First-principles data

cubic Co1 Hf1 Mo1 Ti1 (space group F-43m), (110) slab, 6.6 Å film by HSE06 hybrid DFT -> electron work function 4.40 eV
hexagonal K1 P1 Zn1 (space group P63/mmc), As dopant on a P site, 1 in 8 by TM -> computed maximum bandgap in the neighbourhood of the Fermi energy 0.861 eV, computed energy gap between occupied and unoccupied states 0.861 eV